First-principles data

According to DFT-LDA, HfCoSi [P4/nmm] has a density of states within about 0.4 eV of the Fermi level of 0.690 states/eV per atom.
According to LAK, Ge on the Si site in NaAlSi [P4/nmm] (substitution level 1/8) has a density of states within about 0.4 eV of the Fermi level of 0.095 states/eV per atom.
At the HSE level, Ba2Sr2IrS6 [R32] shows a calculated band gap of 0.00 eV.
According to r²SCAN, Ni on the Zn site (next to 4 Au and 4 Zn) in ZrAuZn2 [F-43m] (substitution level 1/16) has a density of states within about 0.4 eV of the Fermi level of 0.275 states/eV per atom.
At the B1WC level, CuBC4N4 [P-43m] shows a calculated widest gap near the Fermi level of 4.767 eV and a calculated gap between filled and empty levels of 4.767 eV.
At the HSE12s level, a (110) slab of WPd2Ag [P4/mmm] (7.9 Å thin film) shows a calculated band gap of 0.00 eV.
At the GGA-PBEsol level, Ga6As5N [P31m] shows a shear modulus (Hill average) of 46.07 GPa, a Young's modulus (Hill average) of 115.9 GPa, a highest zone-centre vibration of the computed cell of 530.4 cm⁻¹, an energy of mixing from GaN and GaAs in the P63mc structure of 78.64 meV/atom, a Poisson's ratio (Hill average) of 0.258 and a Vickers hardness (empirical estimate) of 6.957 GPa.
At the GGA-PBEsol level, Cl on the N site in LaRh2B2N [I4/mmm] (substitution level 1/5) shows a density of states within about 0.4 eV of the Fermi level of 0.230 states/eV per atom.